Simulation summary

Q: What does DFT-r2SCAN give for In2Ni2Te (P-6m2)?
A: The bulk elastic modulus is 85 GPa.

Task: estimate the DFT-PBEsol result for barium aluminum tin oxide (BaAl2SnO6) (No. 148).
Answer: bulk elastic modulus 110 GPa

Q: What does MACE-MPA-0+D3(BJ) (machine-learned potential) give for Zn3PBrI2 (Pm)?
A: The bulk elastic modulus is 32 GPa.

Task: estimate the DFT-r2SCAN result for nickel zinc silicide (NiZn2Si) (No. 119).
Answer: bulk elastic modulus 137 GPa

Task: estimate the PET-OMat-S (machine-learned potential) result for Mo2NiGa (F-43m).
Answer: bulk elastic modulus 190 GPa

Task: estimate the PET-OMat-S (machine-learned potential) result for MgPt2In intermetallic (No. 25).
Answer: bulk elastic modulus 133 GPa

Q: What does DFT-PBEsol give for rubidium indium oxide (RbInO2) (No. 160)?
A: The bulk elastic modulus is 92 GPa.

Task: estimate the DFT-PBEsol result for RhPSe (No. 198).
Answer: bulk elastic modulus 169 GPa

Q: What does DFT-PBEsol give for indium gallium antimonide (InGa2Sb3) (No. 36)?
A: The bulk elastic modulus is 48 GPa.

Q: What does rVV10 give for As2OSeS (No. 1)?
A: The bulk elastic modulus is 20 GPa.

Q: What does DFT-PBEsol give for NbW intermetallic (No. 67)?
A: The bulk elastic modulus is 247 GPa.

Task: estimate the SG4 result for cesium rubidium arsenide (CsRb2As) (No. 225).
Answer: bulk elastic modulus 13 GPa

Q: What does DFT-PBEsol give for ScAl5N6 (P-4m2)?
A: The bulk elastic modulus is 190 GPa.

Q: What does DFT-PBEsol give for Zr3AlC2N2 (No. 156)?
A: The bulk elastic modulus is 189 GPa.

Task: estimate the MACE-MPA-0 (machine-learned potential) result for PbSn2ZnSe2S2 (No. 8).
Answer: bulk elastic modulus 25 GPa

Task: estimate the DFT-PBEsol result for barium arsenide (BaAs) (No. 189).
Answer: bulk elastic modulus 37 GPa

Task: estimate the PET-OMat-S (machine-learned potential) result for AgCuZnSiSe4 (No. 82).
Answer: bulk elastic modulus 56 GPa

Task: estimate the DFT-PBEsol result for TiTa2Ge2Si4 (No. 21).
Answer: bulk elastic modulus 173 GPa

Task: estimate the DFT-PBEsol result for TlGeSbBr6 (P312).
Answer: bulk elastic modulus 16 GPa

Q: What does DFT-HSE06 give for MgCu5 (P6/mmm)?
A: The bulk elastic modulus is 96 GPa.

Task: estimate the DFT-PBEsol result for Ca3PBr3 (No. 221).
Answer: bulk elastic modulus 40 GPa

Q: What does PET-MAD-S 1.6 (machine-learned potential) give for Y2AsTe (No. 166)?
A: The bulk elastic modulus is 60 GPa.

Task: estimate the DFT-PBEsol result for TiCuZnGa intermetallic (No. 47).
Answer: bulk elastic modulus 129 GPa

Q: What does PET-OMAD-S (machine-learned potential) give for Ti2Al3 intermetallic (No. 43)?
A: The bulk elastic modulus is 105 GPa.

Q: What does DFT-PBEsol give for HgCdSeTe (No. 24)?
A: The bulk elastic modulus is 46 GPa.

Q: What does PET-OMat-S (machine-learned potential) give for ordered MgAl2.5In0.5 (No. 21)?
A: The bulk elastic modulus is 57 GPa.

Q: What does EAM (force field) give for Fe4Co5 (I4/mmm)?
A: The bulk elastic modulus is 149 GPa.

Q: What does EAM (force field) give for Fe2CoPd3 (P2/m)?
A: The bulk elastic modulus is 183 GPa.

Task: estimate the PET-OMAD-S (machine-learned potential) result for HgAsAlSeTe3 (P1).
Answer: bulk elastic modulus 23 GPa

Task: estimate the DFT-PBEsol result for V2MoFe intermetallic (No. 216).
Answer: bulk elastic modulus 237 GPa

Q: What does PET-OMat-S (machine-learned potential) give for MoNbCN (No. 11)?
A: The bulk elastic modulus is 255 GPa.

Task: estimate the WC result for LaGaSe2 (R-3m).
Answer: bulk elastic modulus 41 GPa